a free-standing (0001) film of 10 cation layers cut from wurtzite (P63mc) GaN, 2×2 cell, with 3 × (OH⁻ added on the positive face and H⁺ added on the negative face) per 35 Å² cell; r2SCAN+rVV10 (remark: not checked against measurements); diagonal component of the surface stress tensor along the 6.37 Å cell edge (tension positive): 0.20 N/m; tension-positive surface stress at right angles to the cell's 6.37 Å side: 0.93 N/m; shear surface stress abs(f_12) (axis 1 along the 6.37 Å lattice vector): 0.79 N/m